With HSE06 on r2SCAN geometries, we obtain for an O atom (bonded to 2 In and 2 Zn at 1.97 to 2.35 Å) in amorphous InGaZnO4 generated with a cooling rate of 270 K/ps (defect-free quenched configuration #4) (remark: such values missed their lab check; a learned potential made the glass) a ¹⁷O quadrupolar coupling constant C_Q of 2.97 MHz.